Simulation summary

At the r²SCAN level, an aluminum interstitial in orthorhombic ordered In0.5Ga0.5N (Pmc21) (remark: may include the filling of a band, with the framework broken) shows a binding energy of one added Al atom of -3.51 eV.
According to r²SCAN, cubic ZnIrTi2 (Fm-3m) (spin polarisation off) has a density of 9.74 g/cm³, a cohesive energy of 5.05 eV/atom and a states at Fermi level of 0.918 per eV per atom.
According to r²SCAN, a neutral nitrogen vacancy in orthorhombic NbLaN2 (Pnma) has a change of the net moment by a vacancy of 0.00 μB.
According to HSE06, as a correction to r²SCAN+rVV10, the (110) surface of AgAlTe2 (I-42d) has an ionisation energy by HSE06 at the most stable face of 5.64 eV and an electron affinity by HSE06 of 3.33 eV.
At the r²SCAN level, orthorhombic In3SbSe2 (Immm) shows a density of 6.59 g/cm³, an energy above competing phases of 101 meV/atom, a cohesive energy of 2.90 eV/atom and a states at Fermi level of 0.28 per eV per atom.
According to r²SCAN, Sc2RuAl3 (P63/mmc) (remark: the magnetic order is undecided) has a largest atomic moment of 0.13 μB, a magnetisation of 0.05 T, a size of the spin polarisation at Fermi level of 21 % and a lead of parallel spins over the best other order of 1 meV per magnetic atom.
According to r²SCAN with the RPA's correction, orthorhombic Rh5Cr (Cmmm) has a mean energy of a set of vacancies with the RPA's correction of 2.35 eV.
According to r²SCAN, S at infinite dilution in orthorhombic Nb3N (Pnma) has a heat of solution of S on N's site of -0.90 eV, a heat of solution of S on N's site at saturation of 1.58 eV and a change of volume by one atom of S on N's site of 10.2 Å³.
At the r²SCAN level, tetragonal GaAg6Mg3 (P4mm) shows an energy of formation of -0.11 eV/atom.
At the r²SCAN level, Hf2TcPd (Fm-3m) shows a volume of 17.5 Å³/atom.
At the r²SCAN level, a neutral copper vacancy in orthorhombic InHg2CuSe4 (Pmn21) (Cu-rich limit) shows a defect formation energy of 0.69 eV.
According to r²SCAN, tetragonal RuNi3Sc4 (110) (P4/mmm) (remark: on (110), S nearest to Ru and Sc, H to Ni) has a barrier to splitting adsorbed H2S in r2SCAN of 0.17 eV and a transition-state energy for splitting H2S in r2SCAN of -0.976 eV.
At the r²SCAN+rVV10 level, tetragonal Sn2ZnCdAs4 (I-4) shows a shear modulus of 30 GPa and a Young's modulus of 77 GPa.
According to optB86b-vdW, trigonal Rh2La4Br3 (P-3m1) has a density of 6.17 g/cm³, an energy above competing phases of 34 meV/atom and a states at Fermi level of 0.59 per eV per atom.
According to r²SCAN, orthorhombic Ga2RhLa5 (Pbam) has a shear modulus of 17 GPa and a Young's modulus of 45 GPa.
According to an optimally tuned hybrid (PBE-based), beta-NaFeO2-type InLiS2 has a tuned share of exact exchange at short range of 31.3 % and a spread of the Wannier function that it's tuned on of 2.12 Å².
According to r²SCAN, orthorhombic PtNiLa2 (Amm2) has a volume of 24.2 Å³/atom.
At the r²SCAN level, antiperovskite Nd3SnN (Pm-3m) (remark: 4f moments left out) shows a net moment of 0.00 μB/atom.
According to r²SCAN+rVV10, Pd2TiIn (Fm-3m) has a volume of 16.2 Å³/atom.
At the r²SCAN+U ΔSCF, scaled to measurement level, monoclinic YSr2SbO6 (P21/c) shows an estimated energy of Ce³⁺'s lowest 4f-5d absorption of 2.90 eV.
At the r²SCAN level, rhombohedral AlZn3AsS3 (R3m) shows a density of 4.00 g/cm³, an energy above competing phases of 13 meV/atom and a cohesive energy of 3.35 eV/atom.
At the r²SCAN level, the (130) surface of ZrMoMn (Cmcm) shows a surface energy of 2.31 J/m2.
According to r²SCAN, monoclinic Ta12ScGd3O36 (Cm) has a volume of 12.4 Å³/atom.
At the r²SCAN level, a sulfur interstitial in rhombohedral Mg4NaP3 (R-3m) shows a binding energy of one added S atom of 0.02 eV, a volume that one added S atom takes up of 35.7 Å³ and a change of the cell's net moment with one S atom added of 0.00 μB.